{"compound": "SnPd2Ba2", "space_group": "C2/c", "method": "DFT-r2SCAN", "ΔEf [eV per atom]": -0.72}
{"compound": "PtNb6Ta", "space_group": "Amm2", "method": "DFT-r2SCAN", "average partial charge on tantalum by Bader partitioning [e]": 0.31, "average partial charge on niobium by Bader partitioning [e]": 0.27, "average partial charge on platinum by Bader partitioning [e]": -1.93}